[HSE06 on r²SCAN geometries] amorphous InGaZnO₄ quenched at 3 K/ps, In atom (neighbours O at 2.06, 2.07, 2.17, 2.21 and 2.49 Å; nearest metal Zn at 3.09 Å; 2.6 Å from the defect) at an O vacancy (charge +1; the missing O was bonded to 2 In, 1 Ga and 1 Zn; nearest metals Ga at 1.5 Å, Zn at 2.0 Å, In at 2.1 Å, In at 2.6 Å and Zn at 3.3 Å) (remark: not checked against measurements; a learned potential made the glass; this method's Ga and In couplings were 30 to 70% too small in two measured radicals; the isotropic part lacks core polarization; this form is never the stable one in HSE06): A_iso(¹¹⁵In) = 77.2 MHz, smallest-magnitude principal value of the ¹¹⁵In hyperfine tensor = 73.1 MHz, principal value of A(¹¹⁵In) with the second-largest magnitude = 74.2 MHz, strongest principal hyperfine coupling to the indium-115 nucleus = 84.2 MHz